DFT results

Q: What does PET-OMat-S (machine-learned potential) give for Ti4Al2CN in P-3m1, No. 164?
A: The volume is 14 Å³ per atom.